{"formula": "Mg8Nb7O27SN", "sg": "Pm, No. 6", "xc": "r2SCANh", "net magnetic moment μ [μB per atom]": 0.0}